Simulation summary

| Compound | Method | Remark | Valence offset (film less substrate) [eV] | Conduction offset (film less substrate) [eV] |
|---|---|---|---|---|
| trigonal Nd$_2$O$_2$Se(0001) grown on tetragonal K$_2$PdCl$_4$(100), fit 2 | r2SCAN+rVV10 with HSE06 band edges | 4f levels left out | 2.46 | 2.40 |
| rock-salt LuN(100) grown on cubic YN(100) | r2SCAN+rVV10 with HSE06 band edges | - | 0.101 | 0.0999 |
| R-3m RbTbSe2(10-11) on I41/a BaAu2O4(100) | r2SCAN+rVV10 with HSE06 band edges | 4f levels left out | 0.846 | 0.379 |
| Pnma LaYO3(100) on P4mm BaTiO3(110) | r2SCAN+rVV10 with HSE06 band edges | - | -0.362 | 2.71 |
| tetragonal InGaP$_2$(100) [zincblende (110)] grown on cubic Lu$_2$Ti$_2$O$_7$(110) | r2SCAN+rVV10 with HSE06 band edges | - | 1.71 | -0.786 |
| tetragonal BaTiO$_3$(100) grown on orthorhombic Pb$_2$OClF(010) | r2SCAN+rVV10 with HSE06 band edges | - | -0.0903 | -0.142 |
| rhombohedral AgScO$_2$(0001) grown on cubic CeO$_2$(111) | r2SCAN+rVV10 with HSE06 band edges | - | 2.04 | 2.08 |
| orthorhombic BaZnOS(110) grown on tetragonal Ba$_4$As$_2$O(110) | r2SCAN+rVV10 with HSE06 band edges | - | -1.34 | 0.902 |